Calculated properties

r2SCAN+rVV10 gives a Mg atom (bonded to 2 C, and to 4 O of the surface) of adsorbed MgCp2 (with a ligand detached from its metal) on a-Al2O3 functionalized with OH at 7.2 groups/nm² (areal coverage of 0.90 per square nanometer) (remark: one small patch, and a learned potential made the glass; the surface is metastable, as it has a lower form; partly dissociated, with a bond stretched by over 18%; a bond of the surface opens) a shortest bond length Mg-C of 2.29 Å, a longest bond length Mg-C of 2.47 Å, a shortest bond length Mg-O (to the surface) of 2.03 Å, a longest bond length Mg-O (to the surface) of 2.27 Å and a height above the adsorbate-free surface's top heavy atom of -0.5 Å.